We ran LDA+U on Si at the Ge position (Si_Ge) in tetragonal spinel GeCu2O4 (1 in 4) and found that its net spin magnetization integrated over the cell is 0.000 μ_B and its maximum local spin moment is 0.645 μ_B.
We ran HSE06 on a (10-10)-oriented film of AuCu5 (about 12 Å thick ({11-20} on the underlying hexagonal axes), with Zn for the outermost Cu) and found that its E_vac − E_F is 3.92 eV.
We ran r²SCAN on the (001) surface plane of Mg6Sn5Bi in Immm, orthorhombic (7.2 Å film) and found that its mean nearest-neighbour (NN) spacing is 3.134 angstrom, its film thickness (nucleus to nucleus) is 4.881 angstrom and its minimum atomic pair distance r_min is 3.102 angstrom.
We ran r²SCAN on the (11-20) surface plane of PtNi2Si4 in R-3m, rhombohedral (9.2 Å film) and found that its mean nearest-neighbour (NN) spacing is 2.284 angstrom, its film thickness (nucleus to nucleus) is 7.319 angstrom and its minimum atomic pair distance r_min is 2.206 angstrom.
We ran HSE06 on the (100) surface of CsAc2F7 in Cmmm (15.5 Å film) and found that its calculated bandgap is 7.44 eV.
We ran GGA-PBEsol on a neutral Mn vacancy (V_Mn) in TiMn2 in Fd-3m, cubic (24-atom cell, Mn-rich) and found that its E_form is 2.32 eV.
We ran HSE06+D3(BJ) on Sb at the Nb position (Sb_Nb) in 1T-niobium(IV) selenide (1 in 9) and found that its average DOS within approximately ±0.4 eV of the Fermi level is 0.300 states/eV per atom.
When Co3Ir3Cu2Al6 in Pm, monoclinic is calculated with MACE-MPA-0 (machine-learned potential), the E_f is -0.16 eV atom⁻¹.
When Ga at the Si position (Ga_Si) (site 2 of 2) in GeSi2N4 in P21/m, monoclinic (25% Ga) is calculated with LAK, the net spin magnetization integrated over the cell is 1 μ_B and the maximum local spin moment is 0.269 μ_B.
When the (100) surface of Rb3AuSn4 in Pmmn (14.1 Å film) is calculated with GGA-PBEsol, the surface energy per unit area is 0.25 J m-2.
When I substituting for Br in Cs2GeCl5Br in I4mm (1 in 4) is calculated with r2SCAN0 (remark: doubtful), the calculated largest gap near E_F is 3.522 eV.
In the lab, undoped BaSnO3 (Pm-3m) shows a band gap of 3.0 eV. When P substituting for Sn in cubic BaSnO3 in Pm-3m (1 in 8) is calculated with HSE06, the calculated largest gap near E_F is 1.957 eV and the calculated energy separation between the highest filled and lowest empty states is 0.000 eV.
When In substituting for Ga in Sc2GaAl2N5 in R-3m (1 in 4) is calculated with r2SCAN+D3(BJ), the substitutional energy is 1.38 eV.
When NiZnAs in P4/nmm, tetragonal is calculated with HSEsol, the average DOS within approximately ±0.4 eV of the Fermi level is 0.289 states/eV per atom.
We ran GGA-PBEsol on the (100) surface plane of BaMnRhP2 in I-4m2, tetragonal (5.9 Å film) and found that its average DOS within approximately ±0.2 eV of the Fermi level is 0.705 states/eV per atom, its spin polarization near E_F is -11.02 % and its maximum local spin moment is 2.745 μ_B.
When a neutral Zn vacancy (V_Zn) in ordered BaMg0.75Zn0.25 in P4/mmm, tetragonal (32-atom cell) is calculated with r²SCAN, the average outward displacement of the defect's nearest neighbors is 0.064 angstrom and the maximum change in position of a host atom is 0.064 angstrom.
We ran MACE-MPA-0 (machine-learned potential) on neutral H in an interstitial position (H_i) in ScBiSe in P4/nmm, tetragonal (24-atom cell, from the pure elements) and found that its E_form is 0.18 eV.
When Fe at the P position (Fe_P) in Mg2PN3 in Cmc21, orthorhombic (1 in 6) is calculated with PET-OMat-S (machine-learned potential), the substitutional energy is 3.99 eV.
When the (010) surface plane of VCr in Cmmm, orthorhombic (10.4 Å film) is calculated with r2SCAN+rVV10, the E_vac − E_F is 5.08 eV.
When the (100) surface of SrGaAlSe4 in P4/nbm (3.8 Å film) is calculated with HSE06, the calculated bandgap is 3.35 eV.
When the (110) surface plane of Ru4FeAl5 in P4/mmm, tetragonal (4.2 Å film) is calculated with HSE06, the average DOS within approximately ±0.2 eV of the Fermi level is 0.417 states/eV per atom, the spin polarization near E_F is -1.32 % and the maximum local spin moment is 2.864 μ_B.
We ran r2SCAN+D3(BJ) on a neutral O vacancy (V_O) (site 2 of 4) in Mg2ZnO3 in Cmmm, orthorhombic (48-atom cell, from the pure elements) and found that its E_form is 6.24 eV.
We ran GGA-PBEsol on Ru at the Lu position (Ru_Lu) in lutetium vanadate in C2/c, monoclinic (1 in 4) and found that its net spin magnetization integrated over the cell is 1 μ_B.
We ran PET-OMAD-S (machine-learned potential) on a neutral Au vacancy (V_Au) in ZrNiAuAl in P-6m2, hexagonal (32-atom cell, from the pure elements) and found that its E_form is 2.03 eV.
When a neutral Ti vacancy (V_Ti) in Ti2WCo in P4/mmm, tetragonal (32-atom cell) is calculated with r²SCAN (remark: doubtful: the result may have an error that comes from the set-up or the analysis), the average outward displacement of the defect's nearest neighbors is -0.024 angstrom.
When CsRbK4O2Cl2 in P4/m, tetragonal is calculated with HSE06, the density is 2.688 g cm⁻³, the mean nearest-neighbour (NN) spacing is 2.828 angstrom, the cell length a is 7.192 angstrom, the c-axis length is 5.703 angstrom, the average distance from Rb to its 2 nearest neighbors is 2.852 angstrom and the average distance from Cs to its 2 nearest neighbors is 2.852 angstrom.
When the (001) surface of Pt8Sn in I4/mmm (4.0 Å film) is calculated with r²SCAN, the average DOS within approximately ±0.2 eV of the Fermi level is 1.100 states/eV per atom.
When the (100) surface plane of BaMg2O3 in Immm, orthorhombic (7.1 Å film) is calculated with rigid-ion Morse (force field), the surface energy per unit area is 1.32 J m-2.
We ran HSE06 on a neutral U vacancy (V_U) in U4Re7Si6 in Im-3m, cubic (34-atom cell, from the pure elements) (remark: doubtful: it includes the strain energy of another functional's geometry) and found that its E_form is 4.65 eV.
When the (11-20) surface of MgCd2ZnSe4 in P3m1 (6.3 Å film) is calculated with GGA-PBEsol, the VBM depth below vacuum is 5.92 eV.
We ran HSE06 on the (110) surface plane of Mn2RuSn in F-43m, cubic (4.3 Å film) and found that its total magnetic moment per atom is 2.23 μ_B/atom.
When B at the N position (B_N) (next to 4 Cr, 1 Ti and 1 Zr) in CrTiZrN3 in I4mm, tetragonal (1 in 15) is calculated with GGA-PBEsol, the cell length a is 3.073 angstrom, the c-axis length is 12.88 angstrom, the average distance from the dopant site to its 6 nearest neighbors is 2.126 angstrom and the per-atom volume change ΔV/V_0 is 0.620 %.